| Crystal | Symmetry | Case | Method | Remark | Result |
|---|---|---|---|---|---|
| monoclinic Ga2O3 | - | Cl–Be complex (Cl_O–Be_Ga), charge +2, at a 4-fold site of Ga and a 3-fold site of O, C1 symmetry, local vibrational mode: the highest of 2 | HSE06 at r2SCAN's lattice | its lab check passed, but had no case like this; the ground state's spin is unsure | harmonic wavenumber ν̃ 896 1/cm |
| 4H-SiC | - | vanadium substitutional on Si neighboring a Mg substitutional on Si, 4H polytype, charge +1, Cs symmetry, local vibrational mode: the 2nd highest of 4, mostly of atoms other than the defect's Mg, in a phonon gap | PBEsol at r2SCAN's lattice | its lab check passed, but had no case like this | harmonic wavenumber ν̃ 647 1/cm |
| α-cristobalite SiO2(101) with 4.9 single silanols per nm² | - | band of the Si-O stretch of O bonded to Mo and Si (mixed with the symmetric Mo-O stretch of O bonded to Mo; Mo-O stretch of O bonded to Mo and Si; one mode per cell) at the reacting site after the step O-SiMe3* + MoO2Cl2 → O-MoO2Cl* + SiMe3Cl (earlier: SiMe3(NMe2) binds at O-H and loses NMe2 as HNMe2), 1.6 nm² cell | rev-vdW-DF2 | such values missed their lab check in r2SCAN+rVV10; the product may have lower forms | band position (harmonic approximation) 1023 1/cm |
| amorphous HfO2 with a surface OH density of 6.7 nm⁻² | - | band of the O-H stretch of hydrogen-bonded OH bonded to two Hf (the higher in wavenumber of 2 such; one mode per cell) at the reacting site after the step O-HfCl3* + H2O → O-HfCl2(OH)* + HCl (earlier: HfCl4 binds at O-H and loses Cl as HCl), in-plane cell area of 1.2 nm² | rev-vdW-DF2 | such values missed their lab check in r2SCAN+rVV10; one small patch, and a learned potential made the glass; the product may have lower forms | band position (harmonic approximation) 3381 1/cm |
| β-Si3N4(0001) with 6.0 NH2 and 6.0 NH per nm² | - | band of the antisymmetric C-H stretch of CH2 bonded to two C (one mode per cell) at the reacting site after the step N-H* + Ru(EtCp)(dmpd) → N-Ru(EtCp)* + Hdmpd (dmpd = 2,4-dimethylpentadienyl), 1.5 nm² cell | r2SCAN+rVV10 | such values missed their lab check in r2SCAN+rVV10; the product may have lower forms | band position (harmonic approximation) 3025 1/cm; anharmonic frequency (Morse estimate) 2894 1/cm; harmonic frequency ω of the deuterated analog (D for H) 2238 1/cm |
| TiN(111), with a full layer of O in the places of the next N, and H on one O in three | - | band of the bend of OH bonded to three Ti (the lower in wavenumber of 2 such; 5 modes per cell), 0.9 nm² cell | r2SCAN+rVV10 | such values missed their lab check in r2SCAN+rVV10; an idealized termination | mean harmonic wavenumber weighted by IR intensity 624 1/cm; harmonic frequency ω of the deuterated analog (D for H) 499 1/cm |
| clean AlN(10-10) slab | - | band of the antisymmetric Al-N stretch of N bonded to three Al and Si (mixed with the skeletal bend at Al bonded to four N; the higher in wavenumber of 2 such; 2 modes per cell) at the reacting site after the step SiMe3(NMe2) → SiMe3* + NMe2*, in-plane cell area of 0.9 nm² | rev-vdW-DF2 | the product may have lower forms | mean harmonic wavenumber weighted by IR intensity 640 1/cm |
| zinc-blende InP | - | vacancy–Be complex (v_P–Be_In), charge +2, C3v symmetry, local vibrational mode: the 3rd highest of 4 found about its light atoms, in a phonon gap | HSE06 at r2SCAN's lattice | its lab check passed, but had no case like this; the defect has a further local mode, which wasn't calculated; further local modes may be missing | harmonic vibrational frequency (64-site supercell, single k-point) 265 1/cm |
| ordered Hf0.5Zr0.5O2 | Pc, No. 7 | Si–N complex (Si_Hf–N_O), polar orthorhombic phase, Hf and Zr in alternate (001) planes, charge -1, at a 4-fold site of O, C1 symmetry, local vibrational mode: the 3rd highest of 3 | HSE06 at r2SCAN's lattice | its lab check passed, but had no case like this | harmonic wavenumber ν̃ 862 1/cm |
| bare Ru(0001) surface | - | band of the antisymmetric C-H stretch of CH3 bonded to Al and Ru (one mode per cell) at the reacting site after the step AlMe3 → AlMe2* + Me*, in-plane cell area of 1.0 nm² | r2SCAN+rVV10 | such values missed their lab check in r2SCAN+rVV10; the product may have lower forms | band position (harmonic approximation) 3036 1/cm; anharmonic frequency (Morse estimate) 2903 1/cm; harmonic frequency ω of the deuterated analog (D for H) 2246 1/cm |
| dimerized Ge(100)-(2×1) slab with one Ge–SH and one Ge–H bond per dimer (all Ge–SH on the same side of the row) | - | band of the S-H stretch of weakly hydrogen-bonded SH bonded to Ge (3 modes per cell), in-plane cell area of 1.3 nm² | rev-vdW-DF2 | - | mean harmonic wavenumber weighted by IR intensity 2477 1/cm |
| (-111) facet of monoclinic ZrO2 hydroxylated to 4.5 bridging OH sites per nm² | - | band of the Hf-O stretch of O bonded to Hf and Zr (one mode per cell) at the reacting site before the step O-H* + O-HfCl3* → (O)2HfCl2* + HCl (earlier: HfCl4 binds at O-H and loses Cl as HCl), in-plane cell area of 1.3 nm² | r2SCAN+rVV10 | such values missed their lab check in r2SCAN+rVV10 | band position (harmonic approximation) 737 1/cm; harmonic frequency ω of the deuterated analog (D for H) 740 1/cm |
| wurtzite GaN | P63mc, No. 186 | S–Ca complex (S_N–Ca_Ga), charge 0, C3v symmetry, local vibrational mode: the 2nd highest of 2, mainly a stretch of Ga-S, degenerate, in a phonon gap | PBEsol at r2SCAN's lattice | its lab check passed, but had no case like this | harmonic wavenumber ν̃ 399 1/cm |
| amorphous InGaZnO4 with a surface OH density of 6.9 nm⁻² | - | band of the Mo-O stretch of O bonded to Ga and Mo (mixed with the Ga-O stretch of O bonded to Ga and Mo; bend of OH bonded to two Zn; one mode per cell) at the reacting site before the step O-MoO2Cl* + H2O → O-MoO2(OH)* + HCl (earlier: MoO2Cl2 binds at O-H and loses Cl as HCl), in-plane cell area of 1.2 nm² | rev-vdW-DF2 | such values missed their lab check in r2SCAN+rVV10; one small patch, and a learned potential made the glass | band position (harmonic approximation) 809 1/cm |
| alpha-Al2O3 | R-3c, No. 167 | C–C complex (C_Al–C_Al), charge -2, Ci symmetry, local vibrational mode: the highest of 5, shared by the defect's C and C | PBEsol at r2SCAN's lattice | its lab check passed, but had no case like this | harmonic wavenumber ν̃ 1893 1/cm |
| bare Cu(110) | - | band of the symmetric C-H stretch of CH3 bonded to N (2 modes per cell) at the reacting site after the step SiMe3(NMe2) → SiMe3* + NMe2*, 1.1 nm² cell | rev-vdW-DF2 | such values missed their lab check in r2SCAN+rVV10; the product may have lower forms | mean harmonic wavenumber weighted by IR intensity 2865 1/cm |